Calculated properties

| crystal | functional | largest linear electro-optic coefficient [pm/V] | maximum electro-optic figure of merit n³r [pm/V] | largest n³r divided by the dielectric constant along the field [pm/V] |
|---|---|---|---|---|
| α-eucryptite (LiAlSiO4) | r2SCAN | 0.03 | 0.13 | 0.02 |